Simulation summary

O6Ra2TiZr in Fm-3m, no. 225; PBEsol+U; average electronic part of the relative permittivity: 5.540; isotropically averaged refractive index n(λ → ∞): 2.354; birefringence Δn (ne − no): 0.000
Al2BaSe2Te2 in Pnc2, no. 30; r2SCAN+D4; average electronic part of the relative permittivity: 5.297; isotropically averaged refractive index n(λ → ∞): 2.301